DFT results

BiSbSeTe2 in C2/m, nanosheet, thickness 1 layer
functional: LDA
electron affinity χ: 4.42 eV

ordered Ga0.75Al0.25P0.5As0.5 (0 1 0) in Cm, 9.9-Å-thick slab
functional: MS2
electron affinity χ: 4.33 eV

SrAgAs (11-20) in P63/mmc, 8.9-Å-thick slab
functional: r2SCAN
electron affinity χ: 3.25 eV

ZnSiN2 (11-20) in P3m1, 9.1-Å-thick slab
functional: PBEsol
electron affinity χ: 4.08 eV

PbSnO2 in P21/m, nanosheet, thickness 1 layer
functional: HSE06@PBE
electron affinity χ: 1.93 eV

In6Se3Te2S, nanosheet
functional: WC
remark: doubtful
electron affinity χ: 3.95 eV

ordered CrCl1.5Br1.5 in R3, nanosheet, 2-layer-thick film
functional: rev-vdW-DF2
remark: doubtful
electron affinity χ: 4.77 eV

GaAl2As3 in I-4m2, (100) surface, 6.0 Å film
functional: LDA
electron affinity χ: 5.06 eV

SnSiO4 in P-421m, (100) surface, 9.1 Å film
functional: r2SCAN
electron affinity χ: 5.05 eV

B2NP (11-20) in R3m, 8.7-Å-thick slab
functional: WC
electron affinity χ: 4.66 eV

ZrSnS2Se2 in Pm, nanosheet, thickness 1 layer
functional: r2SCAN+D3(BJ)
remark: doubtful
electron affinity χ: 6.23 eV

LuNbO4 (0 0 1) in P2/c, 7.8-Å-thick slab
functional: PBEsol
electron affinity χ: 3.80 eV

InAl2Sb3 (11-20) in P3m1, 4.5-Å-thick slab
functional: HSE06@PBE
electron affinity χ: 3.46 eV

LaTaO4 (0 1 0) in Cmc21, 15.0-Å-thick slab
functional: PBE
electron affinity χ: 2.80 eV

InAlAsSb in R3m, (11-20) surface, 6.6 Å film
functional: PBEsol
electron affinity χ: 4.61 eV

HfSSe in P3m1, sheet, 3 layers
functional: r2SCAN
remark: doubtful
electron affinity χ: 5.02 eV

zincblende HgSe (1 1 0) in F-43m, 4.3-Å-thick slab
functional: LDA
electron affinity χ: 4.52 eV

ordered AlSe0.5S0.5, nanosheet
functional: HSE03
electron affinity χ: 3.87 eV

wolframite NiWO4 (0 0 1), 5.0-Å-thick slab
functional: LAK
electron affinity χ: 5.45 eV

W2MoS6 in Cm, nanosheet, 2-layer-thick film
functional: optB88-vdW
remark: doubtful
electron affinity χ: 4.28 eV

SnSi2Ge3 in Imm2, (010) surface, 12.3 Å film, hydrogen-capped
functional: PBE
electron affinity χ: 3.63 eV

SrCaPCl (1 1 0) in P4/mmm, 15.2-Å-thick slab
functional: PBEsol+D3(BJ)
electron affinity χ: 2.73 eV

wurtzite CdTe (11-20), 11.6-Å-thick slab
functional: PBE
electron affinity χ: 3.97 eV
measured: CdTe (cubic, F-43m): electron affinity = 4.28 eV

MgS, (001) film, about 10 Å thick, with Sn for the outermost Mg
functional: r2SCAN
electron affinity χ: 3.58 eV